Calculated properties

When Tl3At2Br (Immm) is calculated with r2SCAN+rVV10, the mean Tl Bader volume is 33.9 Å3, the mean At Bader volume is 52.9 Å3 and the mean Br Bader volume is 40.0 Å3.
When Ca2LaMoO6 (P-1) is calculated with r2SCAN+U, the mean Ca Bader volume is 12.5 Å3, the mean La Bader volume is 20.0 Å3, the mean Mo Bader volume is 9.5 Å3 and the mean O Bader volume is 16.0 Å3.
We ran r2SCAN on TiTaFeIr (F-43m) and found that its mean Ti Bader volume is 9.3 Å3, its mean Ta Bader volume is 13.9 Å3, its mean Fe Bader volume is 13.7 Å3 and its mean Ir Bader volume is 22.6 Å3.
We ran r2SCAN on Ti5Sb3S (P63/mcm) and found that its mean Ti Bader volume is 11.6 Å3, its mean Sb Bader volume is 28.1 Å3 and its mean S Bader volume is 18.3 Å3.
We ran r2SCAN on Er(OH)3 (P6_3/m) and found that its mean Er Bader volume is 11.9 Å3, its mean O Bader volume is 12.7 Å3 and its mean H Bader volume is 2.7 Å3.
We ran r2SCAN+U+rVV10 on VNICl3 (P-1) and found that its mean V Bader volume is 8.1 Å3, its mean N Bader volume is 15.5 Å3, its mean I Bader volume is 41.5 Å3 and its mean Cl Bader volume is 28.3 Å3.
When CaAu4Al3 (P4/mmm) is calculated with r2SCAN, the mean Ca Bader volume is 14.4 Å3, the mean Au Bader volume is 27.6 Å3 and the mean Al Bader volume is 10.7 Å3.
When TiCoIrSn (F-43m) is calculated with r2SCAN, the mean Ti Bader volume is 9.6 Å3, the mean Co Bader volume is 13.1 Å3, the mean Ir Bader volume is 22.1 Å3 and the mean Sn Bader volume is 16.1 Å3.
When Ca2YPaN4 (P2/m) is calculated with r2SCAN, the mean Ca Bader volume is 12.5 Å3, the mean Y Bader volume is 13.1 Å3, the mean Pa Bader volume is 16.6 Å3 and the mean N Bader volume is 16.7 Å3.
We ran r2SCAN on BeCdGe2P4 (I-4) and found that its mean Be Bader volume is 2.5 Å3, its mean Cd Bader volume is 20.2 Å3, its mean Ge Bader volume is 16.7 Å3 and its mean P Bader volume is 25.8 Å3.
When Ra2CrNbO6 (Fm-3m) is calculated with r2SCAN+U, the mean Ra Bader volume is 22.8 Å3, the mean Cr Bader volume is 8.2 Å3, the mean Nb Bader volume is 9.0 Å3 and the mean O Bader volume is 12.3 Å3.
When Ti2Pd3Pt (Cmmm) is calculated with r2SCAN, the mean Ti Bader volume is 10.0 Å3, the mean Pd Bader volume is 17.2 Å3 and the mean Pt Bader volume is 18.8 Å3.
We ran r2SCAN on Y3Au4Zn4 (Immm) and found that its mean Y Bader volume is 15.7 Å3, its mean Au Bader volume is 26.9 Å3 and its mean Zn Bader volume is 16.4 Å3.
We ran r2SCAN+rVV10 on LaEuTe4 (P4mm) and found that its mean La Bader volume is 22.4 Å3, its mean Eu Bader volume is 20.4 Å3 and its mean Te Bader volume is 36.5 Å3.
When Ba2Pt4AgAs3 (P-4m2) is calculated with r2SCAN, the mean Ba Bader volume is 23.6 Å3, the mean Pt Bader volume is 22.8 Å3, the mean Ag Bader volume is 18.0 Å3 and the mean As Bader volume is 18.8 Å3.
When LaAu2ZnSi (I-4m2) is calculated with r2SCAN, the mean La Bader volume is 22.3 Å3, the mean Au Bader volume is 24.9 Å3, the mean Zn Bader volume is 13.8 Å3 and the mean Si Bader volume is 15.9 Å3.